DFT results

Ca8BiSb3O2 (Amm2) was studied in rSCAN (remark: doubtful: it includes the strain energy of another functional's geometry), where its energy of mixing ΔE_mix (reference states: Ca4Sb2O and Ca4Bi2O, both in space group I4/mmm) equals 0.612 meV per atom.